LAK on r2SCAN geometries gives an O atom (bonded to 3 In and 1 Zn; 2.61 Å from the defect) at an O vacancy with one H 3.6 Å away (charge -1; as H on metal; the missing O was bonded to 2 In, 1 Ga and 1 Zn; the metals nearest to the vacant site are Zn at 1.8 Å, In at 1.8 Å, Zn at 2.5 Å, In at 2.7 Å and In at 3.5 Å) in amorphous phase of In-Ga-Zn-O with 4:1:1 cation stoichiometry (remark: such values missed their lab check; a learned potential made the glass; it may ionize in a larger cell; metals trap two of the electrons, and in HSE06 such forms are almost never as stable as charge +1) an oxygen-17 quadrupolar coupling C_Q of 2.22 MHz. r2SCAN meta-GGA gives zirconium disilicide (ZrSi₂) in Cmcm, No. 63 (C49 structure, axes c < a < b, in tension along [001], other stresses relaxed) (remark: past the first instability in r2SCAN) a bond length d of the most stretched Si–Si pair at a tensile strain of 25% of 2.690 Å and a bond length d of the most stretched Si–Si pair at a tensile strain of 27.5% of 2.752 Å. PBE0-D4//rev-vdW-DF2 predicts that solid Ga2(C2H6NO)2(Et)4 (C2H6NO has SMILES NCC[O-]) (molecular crystal, P21/c symmetry, primitive-cell Z = 2, hypothetical structure with the Al analogue as template) (remark: the same calculation in rev-vdW-DF2 missed its lab check on differences between like compounds; melting and decomposition are ignored; this method overstates metal-organics' vapor pressures, on average over tenfold; the molecule's bonding changes as it leaves the crystal) has a log10 of the vapor pressure in Pa at 25 °C of -1.4, a log10 of the vapor pressure in Pa at 50 °C of 0.1, a log10 of the vapor pressure in Pa at 100 °C of 2.5, a log10 of the vapor pressure in Pa at 150 °C of 4.4 and a T_sub at a vapor pressure of 1 Torr of 364 K. r2SCAN meta-GGA gives the Ru_Zr defect in PZT 50/50 (Pb₂ZrTiO₆) in R3m, No. 160 a Bader charge of the Ru atom in charge state +4 of 2.36 e, a Bader charge of the Ru atom in charge state +3 of 2.29 e, a Bader charge of the Ru atom in charge state +2 of 2.21 e, a Bader charge of the Ru atom in charge state +1 of 2.10 e, a Bader charge of the Ru atom in charge state 0 of 1.85 e and a Bader charge of the Ru atom in charge state -1 of 1.56 e. RPBE ΔSCF on r2SCAN+rVV10 geometries gives an O atom (bonded to H and C; donating an H bond to O) of intact adsorbed EtCOOH on O-covered Ir(111) (0.25 ML, fcc sites, 2×2) (coverage = 0.98/nm2) (remark: its lab check passed, but had no case like this; at best metastable, as a reacted form is lower) a binding energy of the O 1s photoemission line (zero at the Fermi level, calibrated using one measured line) of 533.12 eV. DFT-LDA gives a superlattice of alternating (110) layers of perovskite BaTiO₃ and BaZrO₃ (alternating layers 1 and 1 cation planes thick, unstressed, P4mm structure, pseudocubic setting with a ≤ b) (remark: not checked against measurements) a unit-cell edge length a of 4.022 Å, a b of 4.022 Å, a unit-cell dimension c of 4.127 Å, a Vf.u. of 66.74 Å3 and a mean metal–anion–metal bridging angle between octahedra of 175.3 degrees. r2SCAN+rVV10 predicts that SiMe2(NMe2)2 adsorbed on bare β-Si3N4(0001) (coverage 0.67 per nm², intact) (remark: the surface is metastable, as it has a lower form; at best metastable, as a reacted form is lower in r2SCAN+rVV10) has an E_def(surface) of 0.92 eV, an energy cost of distorting the adsorbate from its free geometry to its adsorbed geometry of 1.96 eV, an interaction term of the adsorption energy, with adsorbate and surface in their deformed geometries of -6.47 eV and a nonlocal dispersion contribution to the adsorption energy of -0.76 eV. r2SCAN+rVV10 gives the band of the N-C stretch of CH2 bonded to C and N (mixed with the N-C stretch of CH3 bonded to N; the higher in wavenumber of 2 such; one mode per cell) at the reacting site after the step Ge-H* + Hf(NEtMe)4 → Ge-NEtMe* + HfH(NEtMe)3 on H/Ge(100)-(2×1) at 1 ML coverage (one H on each dimerized Ge) (1.3 nm² surface cell) (remark: the product may have lower forms) an average length of the bonds undergoing the stretching vibration of 1.460 Å, a longitudinal Cartesian force constant between the bonded atoms of 18.3 eV/Å² and a portion of the band attributable to the stated motion of 39 %.